First-principles data

With mBJ, we obtain for SnSiSe4 (space group I-4) (remark: doubtful) a hole mass (harmonic mean over directions) of 0.862 m_e.